Computed values

* Hg2Cd2ZnTe5 in #119: hybrid DFT (HSE06) calculated energy band gap 0.9 eV
* RhIr2 in #71: hybrid DFT (HSE06) calculated energy band gap 0.0 eV
* EuTa2O6 in #62: DFT (r2SCAN) calculated energy band gap 0.1 eV
* BeAl2SiO6 in #62: hybrid DFT (HSE06) calculated energy band gap 7.9 eV
* BaB3N3F2 in #147, start: r²SCAN: GW (G₀W₀@r²SCAN) calculated energy band gap 6.7 eV
* CdI in #166: DD-RSH-CAM with spin-orbit coupling calculated energy band gap 3.1 eV
* half-Heusler ZrNiGe in F-43m: TASK calculated energy band gap 0.9 eV
* Ba2HgSi in Fm-3m: hybrid DFT (HSE06) (remark: without spin-orbit coupling) calculated energy band gap 0.1 eV
* MgBe2O3 in #44: DD-RSH-CAM calculated energy band gap 9.0 eV
* Be2GeSiN4 in Pc: hybrid DFT (HSE06) calculated energy band gap 6.1 eV
* CaAl2O4 in #186: an optimally tuned hybrid calculated energy band gap 5.6 eV
* Pb5MnTi4O15 in #75: DFT (r2SCAN) calculated energy band gap 0.8 eV
* MgAs2Te4 in R-3m: hybrid DFT (HSE06) calculated energy band gap 0.8 eV
* In2GaGeS3 in P-3m1: HSE06+D3 calculated energy band gap 0.8 eV
* MgSnO2F2 in #51: hybrid DFT (HSE06) calculated energy band gap 4.0 eV
* CaGaO(BO3) in #37: hybrid DFT (HSE06) calculated energy band gap 5.9 eV
* Ge3As4 in I-42m: DFT (r2SCAN) calculated energy band gap 0.0 eV
* C3H5NS2 in #2: r²SCAN+rVV10 calculated energy band gap 3.0 eV
* Sm3VO7 in #12: DFT (r2SCAN) (remark: 4f levels left out) calculated energy band gap 3.5 eV
* LuWB4 in #191: hybrid DFT (HSE06) calculated energy band gap 0.0 eV
* SrAgTeF in #129: hybrid DFT (HSE06) calculated energy band gap 2.2 eV
* Yb2OsH6 in #225: hybrid DFT (HSE06) calculated energy band gap 1.9 eV
* Ga2GeAs2 in #160: hybrid DFT (HSE06) calculated energy band gap 1.1 eV
* PbRe2O8 in #164: hybrid DFT (HSE06) calculated energy band gap 5.1 eV